Simulation summary

We ran r2SCAN+rVV10 on the CsCl-type ScAg(110) surface (film 7.2 angstroms in thickness) and found that its average DOS within approximately ±0.2 eV of the Fermi level is 0.999 states/eV per atom.

When the RbNiFeAs2(100) surface [I-4m2, #119] (film 5.7 angstroms in thickness) is calculated with GGA-PBE (remark: doubtful), the average DOS within approximately ±0.2 eV of the Fermi level is 0.953 states/eV per atom.

When the MnP-type CrP(001) surface (film 11.9 angstroms in thickness) is calculated with r²SCAN, the average DOS within approximately ±0.2 eV of the Fermi level is 0.514 states/eV per atom, the spin polarization near EF is 16.52 % and the largest on-site spin moment is 2.519 Bohr magnetons.

When a slab cut parallel to the (100) plane of ZnO (around 11 angstroms thick, outermost zinc swapped out for copper) is calculated with DFT-LDA (remark: doubtful: a missing or small moment may come from starting with too little spin, or none), the average DOS within approximately ±0.2 eV of the Fermi level is 0.295 states/eV per atom.

We ran GGA-PBEsol on a slab cut parallel to the (111) plane of NiSi2 (around 9 angstroms thick, outermost silicon swapped out for platinum) and found that its average DOS within approximately ±0.2 eV of the Fermi level is 0.441 states/eV per atom.

We ran GGA-PBEsol on the (110) surface of FeCo2Si [Fm-3m] (7.8 Å film) and found that its average DOS within approximately ±0.2 eV of the Fermi level is 0.619 states/eV per atom, its spin polarization near EF is -17.63 % and its largest on-site spin moment is 2.865 Bohr magnetons.

When the MnFePtCo(110) surface [P4mm, #99] (film 8.0 angstroms in thickness) is calculated with GGA-PBEsol, the average DOS within approximately ±0.2 eV of the Fermi level is 0.913 states/eV per atom, the spin polarization near EF is -34.62 % and the largest on-site spin moment is 3.712 Bohr magnetons.

We ran GGA-PBE on the marcasite FeTe2(001) surface [Pnnm, #58] (film 7.7 angstroms in thickness) (remark: doubtful) and found that its average DOS within approximately ±0.2 eV of the Fermi level is 0.739 states/eV per atom.

When LaB6 [Pm-3m, #221] is calculated with RPBE+D3, the average DOS within approximately ±0.2 eV of the Fermi level is 0.130 states/eV per atom.

When a (100) slab of permingeatite (Cu3SbSe4) (film 11.3 angstroms in thickness) is calculated with WC (remark: doubtful: the cell's symmetry or starting geometry may have kept it from a lower structure), the average DOS within approximately ±0.2 eV of the Fermi level is 0.527 states/eV per atom.

When ZrGe [Pnma, #62] is calculated with AM05 (remark: doubtful), the average DOS within approximately ±0.2 eV of the Fermi level is 0.226 states/eV per atom.

We ran GGA-PBEsol on the Ta2BP(11-20) surface [R-3m, #166] (film 5.0 angstroms in thickness) and found that its average DOS within approximately ±0.2 eV of the Fermi level is 0.603 states/eV per atom.

When the Fe2CoPd(110) surface [P4/mmm, #123] (film 7.6 angstroms in thickness) is calculated with GGA-PBE, the average DOS within approximately ±0.2 eV of the Fermi level is 0.842 states/eV per atom and the largest on-site spin moment is 3.091 Bohr magnetons.

We ran GGA-PBE on the Ni2GeSi(010) surface [P21/m, #11] (film 5.1 angstroms in thickness) and found that its average DOS within approximately ±0.2 eV of the Fermi level is 0.508 states/eV per atom.

We ran GGA-PBE on the TiTa2Si6(001) surface [C222, #21] (film 19.8 angstroms in thickness) and found that its average DOS within approximately ±0.2 eV of the Fermi level is 0.505 states/eV per atom.

When the delta1-MoN(11-20) surface (film 4.3 angstroms in thickness) is calculated with DFT-LDA, the average DOS within approximately ±0.2 eV of the Fermi level is 0.706 states/eV per atom.